DFT results

Q: What does optPBE-vdW give for Ni substituting for Pd (next to 2 Pd, 6 Ru and 4 Ta) in Ta-Ru-Pd compound Ta2Ru3Pd3 in #47 (1 in 12)?
A: The density of states within about 0.4 eV of the Fermi level is 0.788 states/eV per atom.

Task: estimate the r2SCAN result for the (10-10) surface of Sc3Ru2PdIn3 in P-62m (19.8 Å film).
Answer: computed band gap 0.00 eV

Task: estimate the PBEsol result for a neutral Pd vacancy in Sc4Pd2NiZn in R-3m (32-atom cell).
Answer: density of states within about 0.4 eV of the Fermi level 0.779 states/eV per atom

Q: What does PBEsol give for the Pd-Cu compound Pd8Cu in #139?
A: The lowest optical phonon at the zone centre (negative if imaginary) is 121.2 cm⁻¹.

Q: What does r2SCAN give for the (10-10) surface plane of Ca-Mg-In compound CaMgIn in #189 (6.9 Å film) (remark: doubtful)?
A: The density of states within about 0.2 eV of the Fermi level is 0.767 states/eV per atom.

Q: What does r2SCAN give for Zr substituting for Mg (site 1 of 2) in Mg2SiO4 in P-3m1 (1 in 8)?
A: The substitution energy is 2.35 eV.

Task: estimate the rev-vdW-DF2 result for the (110) surface of Rh2Pt in I4/mmm (9.5 Å film) (remark: doubtful: it includes the strain energy of another functional's geometry).
Answer: surface energy 2.67 J/m2

Task: estimate the EAM (force field) result for Co11Cu3 in P-6m2.
Answer: elastic constant C44 57.98 GPa and Poisson's ratio (Hill average) 0.329